According to PET-OMat-S (machine-learned potential), tetragonal Co<sub>2</sub>Cu<sub>2</sub>Al<sub>3</sub> (I4mm, No. 107) has a bulk modulus K of 145 GPa.